Fe2CoPd (P4/mmm), (110) surface, 5.7 Å film by EAM (force field) -> specific surface energy 1.74 J/m2
ordered W0.5Mo0.5N(100) surface (Imm2), film thickness 4.3 Å by rev-vdW-DF2 (remark: doubtful: it includes the strain energy of another functional's geometry) -> specific surface energy 2.41 J/m2
ordered Ge0.375Si0.625 (Pm), P atom occupying a Si lattice site (P(Si)) (site 1 of 5), site fraction 1/20 by DFT (r2SCAN) -> substitutional energy 0.52 eV
GeSSe (P2/m), isolated sheet, number of layers: 4 by PBE+D3(BJ) -> mean nearest-neighbour distance 2.472 angstrom, geometric thickness (center to center of the outermost atoms) 20.86 angstrom, mean layer spacing 5.926 angstrom